Computed values

gaseous InBrI, name: bromoiodoindium by PBE0-D3(BJ)//ωB97X-D3(BJ) (remark: not checked against measurements; probably a little low, as the bonds to iodine come out too short) → VEA 2.56 eV, anion VDE 3.42 eV
gaseous Co(allyl)(CO)2, name: (allyl)dicarbonylcobalt by r²SCAN-D4//ωB97X-D3(BJ) (remark: not checked against measurements) → VEA 0.29 eV, anion VDE 2.18 eV
gaseous TaOI, name: iodooxotantalum by B2GP-PLYP-D3(BJ)//ωB97X-D3(BJ) (remark: not checked against measurements; a ground state's spin is unsure; probably a little low, as the bonds to iodine come out too short) → VEA 1.73 eV
gaseous SnMe2I, name: iododimethyltin by B2GP-PLYP-D3(BJ)//ωB97X-D3(BJ) (remark: not checked against measurements; probably a little low, as the bonds to iodine come out too short) → VEA 1.67 eV, anion VDE 2.81 eV
gaseous MnH(CO), name: carbonylhydridomanganese by ωB97M-V//ωB97X-D3(BJ) (remark: not checked against measurements; spin-contaminated) → VEA 0.70 eV, adiabatic electron affinity Eea 0.76 eV, anion VDE 0.78 eV
gaseous AlClBr2, name: dibromochloroaluminium by CCSD(T)//ωB97X-D3(BJ) (remark: not checked against measurements) → VEA 0.23 eV, adiabatic electron affinity Eea 1.46 eV, anion VDE 2.65 eV
gaseous Zr(NMe2)2, name: bis(dimethylamido)zirconium by B2GP-PLYP-D3(BJ)//ωB97X-D3(BJ) (remark: not checked against measurements; a ground state's spin is unsure; spin-contaminated) → VEA 0.17 eV, adiabatic electron affinity Eea 0.32 eV
gaseous IBr, name: iodine monobromide by B2GP-PLYP-D3(BJ)//ωB97X-D3(BJ) (remark: not checked against measurements; probably a little low, as the bonds to iodine come out too short) → VEA 1.42 eV, anion VDE 3.35 eV